Simulation summary

When Ge3 Zr1 (space group Cmcm) is calculated with r2SCAN, the relative mass increase Δm/m_0 for the first Al uptake step is 2.2 %.
We ran r2SCAN on Al1 C1 Lu1 Tc2 (space group Cmcm) and found that its magnetic moment is 0.00 μB/atom.
When Fm-3m RbF(100) on top of P6_3mc ZnS(10-10) [4H polytype] is calculated with r²SCAN+rVV10, the work of separation per unit area is 0.507 J m⁻², the shortest distance across the interface is 1.97 Å and the interface dipole (ID) is -2.03 eV.
When Fm-3m ZrN(100) on P-3m1 NiTe2(0001) is calculated with r²SCAN+rVV10, the work of separation per unit area is 1.47 J m⁻², the shortest distance across the interface is 2.99 Å and the contact potential difference Φ(film) − Φ(substrate) is -2.46 eV.
When P4_2/mnm ZnF2(101) deposited on Pmn2_1 Te2SO7(010), fit 3 is calculated with r²SCAN+rVV10 with HSE06 band edges, the valence band offset E_v(film) − E_v(substrate) is 0.0958 eV and the conduction band offset E_c(film) − E_c(substrate) is 1.42 eV.
We ran r²SCAN+rVV10 with HSE06 band edges on C2/c Nb2O5(001) deposited on Pnma SnSe(100) and found that its valence band offset E_v(film) − E_v(substrate) is -3.53 eV and its conduction band offset E_c(film) − E_c(substrate) is -0.407 eV.
We ran r²SCAN+rVV10 with HSE06 band edges on Fm-3m NaF(100) deposited on R-3m YOF(0001) and found that its valence band offset E_v(film) − E_v(substrate) is -1.88 eV and its conduction band offset E_c(film) − E_c(substrate) is 0.296 eV.
When Br1 La2 N1 (space group R-3m) is calculated with r²SCAN+rVV10 (remark: the crystal is unstable), the energy liberated by reaction with solid Al is 0.77 eV per Al atom.